1. bixbyite In2O3 (Ia-3, #206), Zr-for-In substitution adjacent to a Mg-for-In substitution, charge +1, spin 1/2, on the In site with 6 O at a mean 2.18 Å and the In site with 6 O at a mean 2.19 Å, about C1 symmetry, nucleus: O with 4 In at 2.13 to 2.32 Å, 2.66 Å from the atom with the most spin: DD-PBE0 on HSE06 geometries ¹⁷O hyperfine coupling (Axx + Ayy + Azz)/3 -15.9 MHz, ¹⁷O anisotropic hfi parameter (A∥ − a)/2 -20.7 MHz, oxygen-17 quadrupole coupling constant (QCC) -1.82 MHz, Voronoi spin population of the atom 0.118 electrons
2. monoclinic HfO2, S-for-O substitution adjacent to a Mg-for-Hf substitution, charge -1, spin 1/2, on the O site with 3 Hf at a mean 2.08 Å, about C1 symmetry, nucleus: O with 3 Hf at 2.08 to 2.14 Å, 3.0 Å from the atom with the most spin: PBEsol on HSE06 geometries (remark: this charge is never the stable one) ¹⁷O hyperfine coupling (Axx + Ayy + Azz)/3 -5.83 MHz, ¹⁷O anisotropic hfi parameter (A∥ − a)/2 -4.54 MHz, oxygen-17 quadrupole coupling constant (QCC) 1.45 MHz, Voronoi spin population of the atom 0.034 electrons
3. periclase (MgO), Ga-for-Mg substitution, charge 0, spin 1/2, about Oh symmetry, nucleus: O with 5 Mg at 2.06 to 2.11 Å and 1 Ga at 2.19 Å, 2.19 Å from the atom with the most spin, mean of 6 alike: PBEsol on HSE06 geometries (remark: this charge is never the stable one) ¹⁷O hyperfine coupling (Axx + Ayy + Azz)/3 -109 MHz, ¹⁷O anisotropic hfi parameter (A∥ − a)/2 -9.20 MHz, oxygen-17 quadrupole coupling constant (QCC) -1.47 MHz, Voronoi spin population of the atom 0.070 electrons
4. θ-Al2O3 (C2/m, #12), missing O atom adjacent to a Si-for-Al substitution, charge 0, spin 1/2, on the Al site with 4 O at a mean 1.77 Å and the O site with 3 Al at a mean 1.79 Å, about C1 symmetry, nucleus: O with 1 Si at 1.70 Å and 2 Al at 1.88 to 1.94 Å, 4.27 Å from the atom with the most spin: DD-PBE0 on HSE06 geometries ¹⁷O hyperfine coupling (Axx + Ayy + Azz)/3 -45.7 MHz, ¹⁷O anisotropic hfi parameter (A∥ − a)/2 -4.83 MHz, Voronoi spin population of the atom 0.030 electrons
5. ordered Hf0.5Zr0.5O2 (Pc, #7), H at an interstitial site adjacent to an Y-for-Hf substitution, polar orthorhombic phase, Hf and Zr in alternate (001) planes, charge +1, spin 1/2, about C1 symmetry, nucleus: O with 2 Zr at 2.08 to 2.15 Å, 1 Hf at 2.17 Å and 1 Y at 3.06 Å, 2.74 Å from the atom with the most spin: PBEsol on HSE06 geometries ¹⁷O hyperfine coupling (Axx + Ayy + Azz)/3 -5.79 MHz, ¹⁷O anisotropic hfi parameter (A∥ − a)/2 -11.7 MHz, oxygen-17 quadrupole coupling constant (QCC) 0.84 MHz, Voronoi spin population of the atom 0.075 electrons
6. α-quartz SiO2, S-for-O substitution adjacent to an Al-for-Si substitution, charge +2, spin 1/2, about C1 symmetry, nucleus: O with 1 Si at 1.61 Å and 1 Al at 1.68 Å, 2.82 Å from the atom with the most spin: HSE06 hybrid DFT ¹⁷O hyperfine coupling (Axx + Ayy + Azz)/3 -13.4 MHz, ¹⁷O anisotropic hfi parameter (A∥ − a)/2 -5.25 MHz, oxygen-17 quadrupole coupling constant (QCC) -4.15 MHz, asymmetry parameter η 0.29, Voronoi spin population of the atom 0.034 electrons, s contribution to the site's PAW-sphere spin magnetisation 0.002 electrons
7. beta-Ga2O3 (C2/m, #12), Ti-for-Ga substitution adjacent to a Li-for-Ga substitution, charge +1, spin 1, on the Ga site with 4 O at a mean 1.84 Å and the Ga site with 6 O at a mean 2.00 Å, about C1 symmetry, nucleus: O with 3 Ga at 1.85 to 2.01 Å, 3.93 Å from the atom with the most spin: DD-PBE0 on HSE06 geometries ¹⁷O hyperfine coupling (Axx + Ayy + Azz)/3 -21.2 MHz, ¹⁷O anisotropic hfi parameter (A∥ − a)/2 -13.8 MHz, oxygen-17 quadrupole coupling constant (QCC) 2.81 MHz, Voronoi spin population of the atom 0.157 electrons
8. monoclinic ZrO2, H at an interstitial site adjacent to a Ta-for-Zr substitution, charge +1, spin 1/2, about C1 symmetry, nucleus: O with 1 H at 1.92 Å, 1 Ta at 2.06 Å and 2 Zr at 2.10 to 2.17 Å, 2.06 Å from the atom with the most spin: HSE06 hybrid DFT (remark: this charge is never the stable one) ¹⁷O hyperfine coupling (Axx + Ayy + Azz)/3 3.95 MHz, ¹⁷O anisotropic hfi parameter (A∥ − a)/2 -3.24 MHz, oxygen-17 quadrupole coupling constant (QCC) -1.73 MHz, asymmetry parameter η 0.34, Voronoi spin population of the atom 0.036 electrons, s contribution to the site's PAW-sphere spin magnetisation -0.001 electrons
9. wurtzite ZnO (P63mc), Cu on Zn's site next to Mg on Zn's site, charge +1, spin 1, about C1 symmetry, nucleus: O with 1 Cu at 1.89 Å and 3 Zn at 2.03 to 2.04 Å, 1.89 Å from the atom with the most spin: r2SCAN on HSE06 geometries (remark: in a test radical the isotropic part was over 25% off the all-electron value) ¹⁷O hyperfine coupling (Axx + Ayy + Azz)/3 -29.3 MHz, ¹⁷O anisotropic hfi parameter (A∥ − a)/2 -16.8 MHz
10. cubic Y2O3 (Ia-3, #206), Zr-for-Y substitution adjacent to a Ca-for-Y substitution, charge +1, spin 1/2, on the Y site with 6 O at a mean 2.28 Å and the Y site with 6 O at a mean 2.28 Å, about C1 symmetry, nucleus: O with 4 Y at 2.22 to 2.37 Å, 2.98 Å from the atom with the most spin: PBEsol on HSE06 geometries ¹⁷O hyperfine coupling (Axx + Ayy + Azz)/3 -5.11 MHz, ¹⁷O anisotropic hfi parameter (A∥ − a)/2 -11.6 MHz, oxygen-17 quadrupole coupling constant (QCC) 1.22 MHz, Voronoi spin population of the atom 0.075 electrons
11. zircon-type HfSiO4, Mn-for-Hf substitution, charge 0, spin 3/2, about C2v symmetry, nucleus: O with 1 Si at 1.64 Å, 1 Mn at 2.10 Å and 1 Hf at 2.27 Å, 2.1 Å from the atom with the most spin, mean of 2 alike: DD-PBE0 on HSE06 geometries ¹⁷O hyperfine coupling (Axx + Ayy + Azz)/3 -4.50 MHz, ¹⁷O anisotropic hfi parameter (A∥ − a)/2 1.79 MHz, oxygen-17 quadrupole coupling constant (QCC) -4.79 MHz, Voronoi spin population of the atom -0.001 electrons
12. ZrSiO4 (I41/amd), Al on Si's site next to interstitial H, charge +1, spin 1/2, about C1 symmetry, nucleus: O with 1 Si at 1.63 Å and 2 Zr at 2.12 to 2.33 Å, 2.85 Å from the atom with the most spin: DD-PBE0 on HSE06 geometries ¹⁷O hyperfine coupling (Axx + Ayy + Azz)/3 -3.96 MHz, ¹⁷O anisotropic hfi parameter (A∥ − a)/2 -4.17 MHz, Voronoi spin population of the atom 0.021 electrons